Relaxed structures from a DFT study of these cases:
- the etch step (*Ge)2(*GeI)GeI + Cl2(g) → (*Ge)2GeICl + *GeICl (Cl2 breaking the Ge-Ge dimer bond) on Ge(100)-(2×1), with one I on each dimer atom
- the etch step Cl2(g) → Cl (on a further I) + Cl (on the site's own Ge), with none of the surface's bonds parted, and I-I formed (the first reaction of Cl2 near the Ge-Ge dimer bond of (*Ge)2(*GeI)GeI) on Ge(100)-(2×1), with one I on each dimer atom

They can include metastable forms and reference structures, such as a clean host or a free molecule. Learned potentials proposed many of the starting structures, and made any amorphous part.

A slab (Ge56H16I8), relaxed in r2SCAN+rVV10 with the first 32 atoms held:
80
Lattice="11.3135 0 0 0 11.3135 0 0 0 25" pbc="T T F"
H 3.677 0.849 6.007
H 9.331 0.846 6
H 4.808 1.98 6.007
H 10.467 1.982 6
H 0.846 3.674 6
H 6.505 3.677 6.007
H 1.982 4.811 6
H 7.637 4.808 6.007
H 3.674 6.503 6
H 9.334 6.505 6.007
H 4.811 7.639 6
H 10.465 7.637 6.007
H 0.849 9.334 6.007
H 6.503 9.331 6
H 1.98 10.465 6.007
H 7.639 10.467 6
Ge 2.828 0 6.937
Ge 8.485 0 6.937
Ge 0 2.828 6.937
Ge 5.657 2.828 6.937
Ge 2.828 5.657 6.937
Ge 8.485 5.657 6.937
Ge 0 8.485 6.937
Ge 5.657 8.485 6.937
Ge 1.414 1.414 8.352
Ge 7.071 1.414 8.352
Ge 4.243 4.243 8.352
Ge 9.899 4.243 8.352
Ge 1.414 7.071 8.352
Ge 7.071 7.071 8.352
Ge 4.243 9.899 8.352
Ge 9.899 9.899 8.352
Ge 11.294 0.019 9.749
Ge 0.019 5.638 9.749
Ge 5.638 5.676 9.749
Ge 5.676 11.294 9.749
Ge 2.807 2.849 9.767
Ge 8.506 2.807 9.767
Ge 2.849 8.464 9.767
Ge 8.464 8.506 9.767
Ge 4.25 1.406 11.092
Ge 7.063 4.25 11.092
Ge 9.907 7.063 11.092
Ge 1.406 9.907 11.092
Ge 9.911 1.402 11.246
Ge 1.402 4.255 11.246
Ge 4.254 7.059 11.246
Ge 7.059 9.911 11.246
Ge 2.828 0 12.464
Ge 5.657 2.828 12.464
Ge 8.485 5.657 12.464
Ge 0 8.485 12.464
Ge 8.485 0 12.703
Ge 0 2.828 12.702
Ge 2.828 5.657 12.703
Ge 5.657 8.485 12.702
Ge 1.504 1.372 14.009
Ge 7.028 1.504 14.01
Ge 4.286 4.152 14.008
Ge 9.809 4.285 14.009
Ge 7.161 7.028 14.009
Ge 1.371 7.161 14.01
Ge 9.942 9.809 14.008
Ge 4.152 9.942 14.009
Ge 5.183 0.473 15.204
Ge 6.129 5.184 15.203
Ge 10.84 6.13 15.204
Ge 0.472 10.841 15.203
Ge 3.404 2.253 15.325
Ge 7.909 3.404 15.326
Ge 9.06 7.91 15.325
Ge 2.252 9.061 15.326
I 10.895 0.411 17.384
I 0.41 5.246 17.388
I 5.239 6.068 17.384
I 6.067 10.901 17.387
I 3.148 2.511 17.824
I 8.167 3.152 17.825
I 8.804 8.169 17.824
I 2.509 8.807 17.825

A slab (Ge56H16I8), relaxed in r2SCAN+rVV10 with the first 32 atoms held:
80
Lattice="11.3135 0 0 0 11.3135 0 0 0 30" pbc="T T F"
H 3.677 0.849 6.007
H 9.331 0.846 6
H 4.808 1.98 6.007
H 10.467 1.982 6
H 0.846 3.674 6
H 6.505 3.677 6.007
H 1.982 4.811 6
H 7.637 4.808 6.007
H 3.674 6.503 6
H 9.334 6.505 6.007
H 4.811 7.639 6
H 10.465 7.637 6.007
H 0.849 9.334 6.007
H 6.503 9.331 6
H 1.98 10.465 6.007
H 7.639 10.467 6
Ge 2.828 0 6.937
Ge 8.485 0 6.937
Ge 0 2.828 6.937
Ge 5.657 2.828 6.937
Ge 2.828 5.657 6.937
Ge 8.485 5.657 6.937
Ge 0 8.485 6.937
Ge 5.657 8.485 6.937
Ge 1.414 1.414 8.352
Ge 7.071 1.414 8.352
Ge 4.243 4.243 8.352
Ge 9.899 4.243 8.352
Ge 1.414 7.071 8.352
Ge 7.071 7.071 8.352
Ge 4.243 9.899 8.352
Ge 9.899 9.899 8.352
Ge 11.294 0.02 9.748
Ge 0.02 5.637 9.749
Ge 5.637 5.676 9.748
Ge 5.676 11.294 9.748
Ge 8.506 2.807 9.765
Ge 2.807 2.851 9.767
Ge 2.849 8.462 9.766
Ge 8.465 8.507 9.766
Ge 4.25 1.406 11.089
Ge 7.063 4.249 11.089
Ge 9.906 7.063 11.088
Ge 1.404 9.904 11.089
Ge 9.911 1.403 11.247
Ge 1.403 4.255 11.248
Ge 4.253 7.059 11.246
Ge 7.058 9.91 11.246
Ge 5.656 2.829 12.461
Ge 8.486 5.656 12.461
Ge 11.31 8.486 12.461
Ge 2.827 11.312 12.458
Ge 8.484 0 12.703
Ge -0.001 2.829 12.704
Ge 2.828 5.658 12.705
Ge 5.654 8.484 12.703
Ge 1.506 1.371 14.006
Ge 7.027 1.505 14.007
Ge 4.285 4.151 14.007
Ge 9.806 4.285 14.009
Ge 7.161 7.028 14.006
Ge 1.367 7.163 14.008
Ge 9.94 9.808 14.006
Ge 4.148 9.942 14.006
Ge 5.181 0.474 15.199
Ge 6.129 5.183 15.199
Ge 10.836 6.131 15.202
Ge 0.467 10.844 15.202
Ge 3.403 2.253 15.323
Ge 7.907 3.403 15.328
Ge 9.058 7.911 15.327
Ge 2.246 9.064 15.323
I 10.891 0.414 17.385
I 0.404 5.244 17.386
I 5.235 6.072 17.377
I 6.062 10.901 17.384
I 3.144 2.505 17.822
I 8.155 3.15 17.827
I 8.804 8.164 17.827
I 2.499 8.808 17.821

A slab (Cl2Ge56H16I8), relaxed in r2SCAN+rVV10 with the first 32 atoms held:
82
Lattice="11.3135 0 0 0 11.3135 0 0 0 30" pbc="T T F"
H 3.677 0.849 6.007
H 9.331 0.846 6
H 4.808 1.98 6.007
H 10.467 1.982 6
H 0.846 3.674 6
H 6.505 3.677 6.007
H 1.982 4.811 6
H 7.637 4.808 6.007
H 3.674 6.503 6
H 9.334 6.505 6.007
H 4.811 7.639 6
H 10.465 7.637 6.007
H 0.849 9.334 6.007
H 6.503 9.331 6
H 1.98 10.465 6.007
H 7.639 10.467 6
Ge 2.828 0 6.937
Ge 8.485 0 6.937
Ge 0 2.828 6.937
Ge 5.657 2.828 6.937
Ge 2.828 5.657 6.937
Ge 8.485 5.657 6.937
Ge 0 8.485 6.937
Ge 5.657 8.485 6.937
Ge 1.414 1.414 8.352
Ge 7.071 1.414 8.352
Ge 4.243 4.243 8.352
Ge 9.899 4.243 8.352
Ge 1.414 7.071 8.352
Ge 7.071 7.071 8.352
Ge 4.243 9.899 8.352
Ge 9.899 9.899 8.352
Ge 2.808 2.848 9.749
Ge 2.848 8.466 9.75
Ge 8.465 8.504 9.748
Ge 11.292 0.022 9.765
Ge 8.505 2.809 9.751
Ge 0.022 5.635 9.766
Ge 5.636 5.677 9.766
Ge 5.677 11.294 9.766
Ge 4.233 1.423 11.09
Ge 7.077 4.233 11.093
Ge 9.89 7.076 11.088
Ge 1.42 9.892 11.089
Ge 9.89 1.426 11.247
Ge 1.426 4.231 11.247
Ge 4.233 7.081 11.246
Ge 7.083 9.89 11.245
Ge 2.824 0.003 12.461
Ge 5.652 2.829 12.466
Ge 8.486 5.655 12.462
Ge 11.31 8.485 12.457
Ge 8.488 -0.001 12.703
Ge 0.001 2.828 12.705
Ge 2.83 5.656 12.702
Ge 5.661 8.485 12.699
Ge 1.46 1.326 14.014
Ge 6.99 1.464 14.006
Ge 4.335 4.205 14.015
Ge 9.857 4.331 14.008
Ge 7.119 6.984 14.004
Ge 1.324 7.116 13.997
Ge 9.992 9.855 14.007
Ge 4.197 9.987 13.998
Ge 3.304 2.363 15.216
Ge 8.007 3.309 15.209
Ge 8.968 8.01 15.204
Ge 2.352 8.956 15.196
Ge 5.078 0.577 15.302
Ge 6.235 5.098 15.326
Ge 10.743 6.226 15.317
Ge 0.579 10.74 15.325
I 8.779 2.384 17.415
I 2.525 3.209 17.447
I 3.174 7.999 17.373
I 8.167 8.892 17.417
I 5.256 0.103 17.801
I 6.022 5.423 17.811
I 10.974 5.887 17.804
I 0.344 11.036 17.817
Cl 5.588 2.318 19.876
Cl 5.815 3.749 21.319

A slab (Cl2Ge56H16I8), relaxed in r2SCAN+rVV10 with the first 32 atoms held:
82
Lattice="11.3135 0 0 0 11.3135 0 0 0 30" pbc="T T F"
H 3.677 0.849 6.007
H 9.331 0.846 6
H 4.808 1.98 6.007
H 10.467 1.982 6
H 0.846 3.674 6
H 6.505 3.677 6.007
H 1.982 4.811 6
H 7.637 4.808 6.007
H 3.674 6.503 6
H 9.334 6.505 6.007
H 4.811 7.639 6
H 10.465 7.637 6.007
H 0.849 9.334 6.007
H 6.503 9.331 6
H 1.98 10.465 6.007
H 7.639 10.467 6
Ge 2.828 0 6.937
Ge 8.485 0 6.937
Ge 0 2.828 6.937
Ge 5.657 2.828 6.937
Ge 2.828 5.657 6.937
Ge 8.485 5.657 6.937
Ge 0 8.485 6.937
Ge 5.657 8.485 6.937
Ge 1.414 1.414 8.352
Ge 7.071 1.414 8.352
Ge 4.243 4.243 8.352
Ge 9.899 4.243 8.352
Ge 1.414 7.071 8.352
Ge 7.071 7.071 8.352
Ge 4.243 9.899 8.352
Ge 9.899 9.899 8.352
Ge 11.293 0.019 9.749
Ge 0.02 5.637 9.749
Ge 5.677 11.294 9.749
Ge 2.807 2.85 9.765
Ge 8.506 2.809 9.767
Ge 5.637 5.676 9.751
Ge 2.85 8.464 9.766
Ge 8.464 8.505 9.766
Ge 4.251 1.409 11.088
Ge 7.065 4.252 11.093
Ge 9.908 7.063 11.091
Ge 1.408 9.907 11.089
Ge 9.909 1.403 11.246
Ge 1.403 4.253 11.247
Ge 4.252 7.059 11.248
Ge 7.059 9.907 11.245
Ge 2.831 0.001 12.456
Ge 5.655 2.831 12.462
Ge 8.489 5.658 12.467
Ge 0.003 8.484 12.461
Ge 11.312 2.829 12.703
Ge 2.827 5.657 12.706
Ge 5.655 8.486 12.704
Ge 8.482 11.312 12.699
Ge 1.505 1.368 13.999
Ge 7.021 1.499 14.002
Ge 4.285 4.154 14.011
Ge 9.805 4.279 14.013
Ge 7.152 7.022 14.01
Ge 1.366 7.158 14.013
Ge 9.945 9.811 14.002
Ge 4.149 9.943 14.005
Ge 5.175 0.474 15.202
Ge 6.136 5.174 15.212
Ge 10.838 6.12 15.216
Ge 0.479 10.84 15.199
Ge 3.4 2.257 15.319
Ge 7.907 3.384 15.322
Ge 9.065 7.907 15.307
Ge 2.253 9.056 15.322
I 10.982 0.471 17.385
I 0.32 5.268 17.439
I 5.375 6.091 17.425
I 5.99 10.898 17.408
I 3.176 2.59 17.807
I 8.131 3.056 17.804
I 8.897 8.372 17.809
I 2.495 8.758 17.813
Cl 8.538 6.155 19.883
Cl 8.293 4.721 21.323

A slab (Cl2Ge56H16I8), relaxed in r2SCAN+rVV10 with the first 32 atoms held:
82
Lattice="11.3135 0 0 0 11.3135 0 0 0 30" pbc="T T F"
H 3.677 0.849 6.007
H 9.331 0.846 6
H 4.808 1.98 6.007
H 10.467 1.982 6
H 0.846 3.674 6
H 6.505 3.677 6.007
H 1.982 4.811 6
H 7.637 4.808 6.007
H 3.674 6.503 6
H 9.334 6.505 6.007
H 4.811 7.639 6
H 10.465 7.637 6.007
H 0.849 9.334 6.007
H 6.503 9.331 6
H 1.98 10.465 6.007
H 7.639 10.467 6
Ge 2.828 0 6.937
Ge 8.485 0 6.937
Ge 0 2.828 6.937
Ge 5.657 2.828 6.937
Ge 2.828 5.657 6.937
Ge 8.485 5.657 6.937
Ge 0 8.485 6.937
Ge 5.657 8.485 6.937
Ge 1.414 1.414 8.352
Ge 7.071 1.414 8.352
Ge 4.243 4.243 8.352
Ge 9.899 4.243 8.352
Ge 1.414 7.071 8.352
Ge 7.071 7.071 8.352
Ge 4.243 9.899 8.352
Ge 9.899 9.899 8.352
Ge 5.665 0.015 9.718
Ge 0.013 5.633 9.749
Ge 2.852 8.459 9.739
Ge 11.285 0.029 9.753
Ge 8.495 2.825 9.759
Ge 2.821 2.852 9.806
Ge 5.639 5.665 9.771
Ge 8.474 8.47 9.776
Ge 1.42 9.894 11.05
Ge 4.331 1.445 11.146
Ge 7.074 4.241 11.139
Ge 9.88 6.985 11.143
Ge 7.028 9.924 11.149
Ge 9.889 1.442 11.231
Ge 4.225 7.06 11.232
Ge 1.388 4.281 11.268
Ge 2.857 -0.001 12.391
Ge 0.051 8.412 12.399
Ge 5.79 2.813 12.622
Ge 8.426 5.613 12.614
Ge 5.593 8.572 12.604
Ge 8.462 11.279 12.591
Ge 11.224 2.909 12.717
Ge 2.852 5.653 12.741
Ge 1.521 1.445 13.808
Ge 9.97 9.814 13.785
Ge 7.129 7.249 13.935
Ge 4.076 9.926 14.011
Ge 7.086 1.276 14.14
Ge 4.374 4.193 14.078
Ge 1.331 7.122 14.06
Ge 9.705 4.221 14.263
Ge 0.463 10.911 14.891
Ge 3.329 2.276 15.248
Ge 9.058 8.092 15.238
Ge 5.061 0.431 15.254
Ge 5.826 5.786 15.347
Ge 10.737 6.2 15.287
Ge 2.114 9.12 15.297
Ge 8.245 2.716 15.889
Cl 6.028 3.095 16.522
Cl 7.636 5.625 16.692
I 10.679 0.799 16.824
I 4.232 6.796 16.99
I 8.78 8.829 17.631
I 5.578 10.98 17.593
I 2.721 2.679 17.664
I 0.079 5.707 17.664
I 1.947 9.313 17.849
I 8.672 2.803 18.491

A slab (Cl2Ge56H16I8), relaxed in r2SCAN+rVV10 with the first 32 atoms held:
82
Lattice="11.3135 0 0 0 11.3135 0 0 0 30" pbc="T T F"
H 3.677 0.849 6.007
H 9.331 0.846 6
H 4.808 1.98 6.007
H 10.467 1.982 6
H 0.846 3.674 6
H 6.505 3.677 6.007
H 1.982 4.811 6
H 7.637 4.808 6.007
H 3.674 6.503 6
H 9.334 6.505 6.007
H 4.811 7.639 6
H 10.465 7.637 6.007
H 0.849 9.334 6.007
H 6.503 9.331 6
H 1.98 10.465 6.007
H 7.639 10.467 6
Ge 2.828 0 6.937
Ge 8.485 0 6.937
Ge 0 2.828 6.937
Ge 5.657 2.828 6.937
Ge 2.828 5.657 6.937
Ge 8.485 5.657 6.937
Ge 0 8.485 6.937
Ge 5.657 8.485 6.937
Ge 1.414 1.414 8.352
Ge 7.071 1.414 8.352
Ge 4.243 4.243 8.352
Ge 9.899 4.243 8.352
Ge 1.414 7.071 8.352
Ge 7.071 7.071 8.352
Ge 4.243 9.899 8.352
Ge 9.899 9.899 8.352
Ge 8.504 2.809 9.75
Ge 2.847 8.465 9.749
Ge 11.292 0.022 9.767
Ge 2.809 2.848 9.751
Ge 0.02 5.636 9.767
Ge 5.637 5.677 9.767
Ge 8.466 8.504 9.751
Ge 5.678 11.292 9.766
Ge 4.235 1.419 11.091
Ge 7.079 4.234 11.093
Ge 9.89 7.077 11.096
Ge 1.419 9.89 11.09
Ge 9.887 1.426 11.248
Ge 1.424 4.232 11.247
Ge 4.233 7.083 11.245
Ge 7.082 9.89 11.248
Ge 5.659 2.824 12.464
Ge 8.485 5.652 12.469
Ge 11.312 8.486 12.465
Ge 2.828 11.309 12.46
Ge 8.485 0.002 12.707
Ge 11.312 2.83 12.704
Ge 2.828 5.66 12.699
Ge 5.655 8.488 12.702
Ge 1.46 1.325 13.999
Ge 6.983 1.46 14.018
Ge 4.33 4.197 14.001
Ge 9.861 4.334 14.019
Ge 7.121 6.993 14.009
Ge 1.328 7.119 14.008
Ge 9.988 9.857 14.012
Ge 4.198 9.989 14.012
Ge 3.301 2.351 15.201
Ge 8.018 3.305 15.221
Ge 8.967 8.007 15.215
Ge 2.351 8.968 15.209
Ge 5.083 0.575 15.328
Ge 6.232 5.081 15.304
Ge 10.755 6.234 15.328
Ge 0.569 10.746 15.32
I 2.35 3.172 17.38
I 3.224 8.172 17.428
I 8.049 8.781 17.424
I 8.856 2.525 17.454
I 5.378 0.338 17.82
I 5.761 5.263 17.803
I 11.077 6.015 17.813
I 0.23 10.982 17.806
Cl 7.973 5.609 19.878
Cl 9.409 5.848 21.315

A slab (Cl2Ge56H16I8), relaxed in r2SCAN+rVV10 with the first 32 atoms held:
82
Lattice="11.3135 0 0 0 11.3135 0 0 0 30" pbc="T T F"
H 3.677 0.849 6.007
H 9.331 0.846 6
H 4.808 1.98 6.007
H 10.467 1.982 6
H 0.846 3.674 6
H 6.505 3.677 6.007
H 1.982 4.811 6
H 7.637 4.808 6.007
H 3.674 6.503 6
H 9.334 6.505 6.007
H 4.811 7.639 6
H 10.465 7.637 6.007
H 0.849 9.334 6.007
H 6.503 9.331 6
H 1.98 10.465 6.007
H 7.639 10.467 6
Ge 2.828 0 6.937
Ge 8.485 0 6.937
Ge 0 2.828 6.937
Ge 5.657 2.828 6.937
Ge 2.828 5.657 6.937
Ge 8.485 5.657 6.937
Ge 0 8.485 6.937
Ge 5.657 8.485 6.937
Ge 1.414 1.414 8.352
Ge 7.071 1.414 8.352
Ge 4.243 4.243 8.352
Ge 9.899 4.243 8.352
Ge 1.414 7.071 8.352
Ge 7.071 7.071 8.352
Ge 4.243 9.899 8.352
Ge 9.899 9.899 8.352
Ge 11.294 0.02 9.748
Ge 0.019 5.637 9.749
Ge 5.637 5.676 9.748
Ge 5.676 11.294 9.75
Ge 2.808 2.849 9.767
Ge 8.506 2.808 9.767
Ge 2.849 8.464 9.767
Ge 8.464 8.507 9.766
Ge 4.251 1.407 11.093
Ge 7.062 4.251 11.091
Ge 9.907 7.064 11.09
Ge 1.408 9.909 11.091
Ge 9.912 1.402 11.246
Ge 1.403 4.253 11.246
Ge 4.254 7.058 11.247
Ge 7.059 9.91 11.246
Ge 2.829 0.001 12.466
Ge 5.657 2.83 12.465
Ge 8.484 5.659 12.46
Ge -0.001 8.488 12.46
Ge 8.486 0 12.701
Ge 0.002 2.827 12.702
Ge 2.829 5.654 12.703
Ge 5.657 8.484 12.703
Ge 1.504 1.37 14.014
Ge 7.028 1.503 14.007
Ge 4.285 4.151 14.014
Ge 9.803 4.281 14.001
Ge 7.159 7.024 14.009
Ge 1.371 7.163 14.003
Ge 9.944 9.811 14.008
Ge 4.151 9.94 14.009
Ge 5.188 0.468 15.203
Ge 6.131 5.18 15.207
Ge 10.826 6.138 15.181
Ge 0.473 10.839 15.209
Ge 3.408 2.248 15.331
Ge 7.911 3.4 15.326
Ge 9.052 7.918 15.327
Ge 2.252 9.058 15.327
I 0.494 5.211 17.33
I 10.918 0.396 17.402
I 5.267 6.056 17.401
I 6.089 10.907 17.384
I 3.164 2.498 17.832
I 8.22 3.178 17.817
I 8.833 8.143 17.827
I 2.512 8.788 17.822
Cl 10.477 5.442 20.143
Cl 9.737 5.467 22.041

A slab (Cl2Ge56H16I8), relaxed in r2SCAN+rVV10 with the first 32 atoms held:
82
Lattice="11.3135 0 0 0 11.3135 0 0 0 30" pbc="T T F"
H 3.677 0.849 6.007
H 9.331 0.846 6
H 4.808 1.98 6.007
H 10.467 1.982 6
H 0.846 3.674 6
H 6.505 3.677 6.007
H 1.982 4.811 6
H 7.637 4.808 6.007
H 3.674 6.503 6
H 9.334 6.505 6.007
H 4.811 7.639 6
H 10.465 7.637 6.007
H 0.849 9.334 6.007
H 6.503 9.331 6
H 1.98 10.465 6.007
H 7.639 10.467 6
Ge 2.828 0 6.937
Ge 8.485 0 6.937
Ge 0 2.828 6.937
Ge 5.657 2.828 6.937
Ge 2.828 5.657 6.937
Ge 8.485 5.657 6.937
Ge 0 8.485 6.937
Ge 5.657 8.485 6.937
Ge 1.414 1.414 8.352
Ge 7.071 1.414 8.352
Ge 4.243 4.243 8.352
Ge 9.899 4.243 8.352
Ge 1.414 7.071 8.352
Ge 7.071 7.071 8.352
Ge 4.243 9.899 8.352
Ge 9.899 9.899 8.352
Ge 8.505 2.808 9.748
Ge 2.848 8.465 9.749
Ge 11.292 0.022 9.767
Ge 2.809 2.848 9.751
Ge 0.02 5.636 9.766
Ge 5.636 5.678 9.767
Ge 8.466 8.504 9.752
Ge 5.678 11.291 9.766
Ge 4.235 1.419 11.09
Ge 7.079 4.233 11.09
Ge 9.891 7.076 11.094
Ge 1.42 9.89 11.089
Ge 9.887 1.426 11.247
Ge 1.424 4.233 11.246
Ge 4.234 7.084 11.246
Ge 7.082 9.89 11.249
Ge 5.661 2.823 12.462
Ge 8.486 5.65 12.465
Ge 0 8.486 12.463
Ge 2.83 11.309 12.46
Ge 8.484 0.003 12.706
Ge 11.312 2.83 12.703
Ge 2.828 5.661 12.7
Ge 5.655 8.489 12.706
Ge 1.458 1.322 13.997
Ge 6.984 1.462 14.018
Ge 4.328 4.194 13.997
Ge 9.864 4.337 14.016
Ge 7.119 6.986 14.004
Ge 1.33 7.122 14.009
Ge 9.987 9.856 14.007
Ge 4.201 9.994 14.014
Ge 3.297 2.351 15.199
Ge 8.021 3.307 15.218
Ge 8.963 8.006 15.205
Ge 2.353 8.971 15.21
Ge 5.084 0.581 15.331
Ge 6.231 5.078 15.302
Ge 10.754 6.237 15.327
Ge 0.567 10.744 15.318
I 2.337 3.18 17.371
I 3.227 8.176 17.429
I 8.015 8.786 17.4
I 8.859 2.532 17.453
I 5.371 0.352 17.825
I 5.763 5.262 17.801
I 11.068 6.024 17.814
I 0.225 10.979 17.804
Cl 7.96 5.6 19.911
Cl 9.349 5.817 21.394

A slab (Cl2Ge56H16I8), relaxed in r2SCAN+rVV10 with the first 32 atoms held:
82
Lattice="11.3135 0 0 0 11.3135 0 0 0 30" pbc="T T F"
H 3.677 0.849 6.007
H 9.331 0.846 6
H 4.808 1.98 6.007
H 10.467 1.982 6
H 0.846 3.674 6
H 6.505 3.677 6.007
H 1.982 4.811 6
H 7.637 4.808 6.007
H 3.674 6.503 6
H 9.334 6.505 6.007
H 4.811 7.639 6
H 10.465 7.637 6.007
H 0.849 9.334 6.007
H 6.503 9.331 6
H 1.98 10.465 6.007
H 7.639 10.467 6
Ge 2.828 0 6.937
Ge 8.485 0 6.937
Ge 0 2.828 6.937
Ge 5.657 2.828 6.937
Ge 2.828 5.657 6.937
Ge 8.485 5.657 6.937
Ge 0 8.485 6.937
Ge 5.657 8.485 6.937
Ge 1.414 1.414 8.352
Ge 7.071 1.414 8.352
Ge 4.243 4.243 8.352
Ge 9.899 4.243 8.352
Ge 1.414 7.071 8.352
Ge 7.071 7.071 8.352
Ge 4.243 9.899 8.352
Ge 9.899 9.899 8.352
Ge 0.001 5.639 9.727
Ge 5.663 11.308 9.746
Ge 11.298 0.022 9.761
Ge 2.841 2.839 9.795
Ge 8.517 2.797 9.752
Ge 5.63 5.679 9.758
Ge 2.838 8.474 9.758
Ge 8.468 8.498 9.771
Ge 7.075 4.231 11.069
Ge 9.907 7.043 11.104
Ge 1.42 9.914 11.109
Ge 4.309 1.413 11.175
Ge 1.36 4.246 11.197
Ge 4.222 7.073 11.238
Ge 7.036 9.913 11.212
Ge 9.912 1.419 11.252
Ge 2.826 0.016 12.507
Ge 8.457 5.625 12.462
Ge 0.018 8.456 12.465
Ge 5.81 2.819 12.568
Ge 2.742 5.669 12.636
Ge 11.3 2.866 12.716
Ge 5.615 8.528 12.677
Ge 8.466 11.3 12.659
Ge 4.177 4.11 13.848
Ge 7.144 7.064 13.903
Ge 9.906 9.794 13.925
Ge 1.45 1.375 14.052
Ge 9.839 4.386 14.065
Ge 1.397 7.2 14.076
Ge 4.176 9.997 14.064
Ge 7.223 1.468 14.183
Ge 5.599 5.595 15.057
Ge 0.39 10.787 15.186
Ge 5.231 0.542 15.277
Ge 3.387 2.279 15.301
Ge 10.827 6.263 15.285
Ge 8.964 7.941 15.275
Ge 2.254 9.156 15.374
Ge 8.886 2.836 15.755
Cl 11.169 2.619 16.111
Cl 6.582 4.129 16.364
I 4.283 6.795 16.801
I 10.477 10.881 17.406
I 8.047 7.882 17.63
I 5.997 11.303 17.605
I 3.023 2.847 17.726
I 0.207 5.932 17.678
I 2.528 9.459 17.92
I 8.695 2.866 18.352
